Computed values

LaNa2O6I (R-3) (+2% biaxial strain in the (11-20) plane, other dimensions held) was studied in r2SCAN, where its E_strain equals 7.321 meV per atom and its average in-plane stress (tensile positive) equals 4.032 GPa. AgInTe2O8 (C2/m) (-1.5% biaxial strain in the (001) plane) was studied in r2SCANh, where its theoretical minimum direct band gap equals 1.451 eV, its E_strain equals 1.786 meV per atom and its average in-plane stress (tensile positive) equals -1.030 GPa. Ti2CSi (Pmc2_1) was studied in r2SCAN (remark: doubtful), where its intrinsic resistivity at 300 K equals 30.8 uOhm cm. Zn2Au8ScHf (P-1) was studied in WC, where its density of states within about 0.4 eV of the Fermi energy equals 0.346 states/eV per atom. Al4NPAs2 (I-4) was studied in PBEsol, where its c33 equals 134.7 GPa, its c44 equals 67.76 GPa, its νH equals 0.280, its empirically predicted hardness HV equals 7.594 GPa, its longitudinal sound velocity vl (polycrystalline) equals 6.915 km/s and its polycrystalline transverse sound velocity equals 3.825 km/s. orthorhombic CaGeO3 perovskite (+0.5% uniaxial strain along [001]) was studied in HSE06, where its theoretical minimum direct band gap equals 3.949 eV. Within PBEsol, Ga3La2Sc (P4/mmm) is found to have a density of states within about 0.2 eV of the Fermi energy of 0.606 states/eV per atom, an arithmetic mean of the Voigt and Reuss shear moduli of 32.18 GPa, an aggregate Young's modulus Y (VRH) of 82.95 GPa, a c11 of 83.03 GPa, a c12 of 56.35 GPa and a c13 of 52.69 GPa. Within OFR2, GeSi7 (P3m1) (-1% biaxial strain in the (10-10) plane) is found to have a cell volume per atom of 19.9 A^3/atom. Within r2SCAN, Al3IrCa (I4mm) is found to have a theoretical VBM–CBM gap of 0.00 eV. Within r2SCAN, Sc2GeSe (R-3m) (+3.38% shear strain between [0001] and [1-100]) is found to have a mean NN distance of 2.693 Å, a shortest center-to-vertex distance in the Ge coordination polyhedron of 2.674 Å and a maximum first-shell Ge–neighbour separation r_max of 2.717 Å. Zn2C (P6_3/mmc) was studied in PBEsol+D3(BJ), where its enthalpy of formation equals 1.02 eV atom⁻¹. Within HISS, Al4AsS3 (I4/mmm) is found to have a density of states within about 0.2 eV of the Fermi energy of 0.289 states/eV per atom. AlTlLi2Se4 (I-4) (-2% biaxial strain in the (001) plane) was studied in r2SCAN, where its theoretical minimum direct band gap equals 1.841 eV. Within HSE06, BiTaCs2O6 (Fm-3m) (remark: doubtful) is found to have a theoretical minimum direct band gap of 0.925 eV. Within r2SCAN, GaBAsSb (I2_12_12_1) is found to have a theoretical VBM–CBM gap of 0.59 eV. PtSrBa (I4mm) was studied in r2SCAN (remark: doubtful: two programs disagree under PBEsol), where its ħω_p (directional average) equals 2.321 eV, its Drude plasma frequency for light polarized in the basal plane equals 2.237 eV, its orientationally averaged ρλ figure of merit equals 36.45 10⁻¹⁶ Ω m² and its product of resistivity and electron mean free path in the ab plane equals 34.77 10⁻¹⁶ Ω m². Within PBEsol, CaB2S4 (Cccm) is found to have a compression modulus of 53 GPa. Sr2AuN (R3m) was studied in mTASK, where its theoretical minimum direct band gap equals 1.496 eV. Within r2SCAN, Ba4SeTe3 (Pmmm) (-1.6% biaxial strain in the (001) plane) is found to have an E_strain of 4.373 meV per atom and an average in-plane stress (tensile positive) of -1.054 GPa. Co2GaV (P4/mmm) was studied in PBEsol, where its c12 equals 122.9 GPa, its c13 equals 184.2 GPa, its c33 equals 271.7 GPa, its c44 equals 115.9 GPa, its max. atomic spin moment ms equals 0.744 μ_B and its νH equals 0.333. Within BEEF-vdW, MoGaB4 (Immm) is found to have a density of states within about 0.2 eV of the Fermi energy of 0.395 states/eV per atom. Mo3B4 (Immm) was studied in PET-OMAD-S (machine-learned potential), where its arithmetic mean of the Voigt and Reuss shear moduli equals 164.8 GPa, its aggregate Young's modulus Y (VRH) equals 414.7 GPa, its νH equals 0.258, its longitudinal sound velocity vl (polycrystalline) equals 7.814 km/s, its polycrystalline transverse sound velocity equals 4.463 km/s and its θD from elastic constants equals 697.4 K. Within PBEsol, Al4Si (I4/m) is found to have an intrinsic resistivity at 300 K of 5.5 uOhm cm. cubic BaF2 (Fm-3m) was studied in GW (G₀W₀@PBE), where its theoretical VBM–CBM gap equals 9.70 eV. As measured, it has a band gap of 10.59 eV. Within GW (G₀W₀@r2SCAN), Sc2Sr2O5 (C2/m) (at 5 GPa) is found to have a theoretical VBM–CBM gap of 5.19 eV. RuO2 (P42/mnm) (-2.25% biaxial strain in the (001) plane) was studied in r2SCAN+SOC, where its density of states within about 0.2 eV of the Fermi energy equals 0.471 states/eV per atom, its E_strain equals 15.27 meV per atom and its average in-plane stress (tensile positive) equals -10.96 GPa. Within HSEsol+SOC, InTi3 (P4/mmm) is found to have a theoretical VBM–CBM gap of 0.00 eV. Bi2Sb4O8Se (P-1) (on the lattice of Bi2Sb4O8S) was studied in MACE-MPA-0 (machine-learned potential), where its lowest Γ-point phonon frequency excluding acoustic modes (imaginary reported as negative) equals -31.71 cm^-1. Within PBEsol, Ca4PBiO (I4mm) is found to have an enthalpy of formation of -1.65 eV atom⁻¹. Ir4Ga3Ge (P4/mmm) was studied in PET-OMat-S (machine-learned potential) (remark: without LO-TO splitting), where its highest-frequency Γ mode without LO–TO splitting equals 254 cm^-1. Within HSE06, ZnHgBeSe3 (Imm2) is found to have a lowest Γ-point phonon frequency excluding acoustic modes (imaginary reported as negative) of 33.88 cm^-1. Within HSE06, YScIn2N4 (I-4m2) (+4.5% biaxial strain in the (001) plane) is found to have a theoretical minimum direct band gap of 2.449 eV.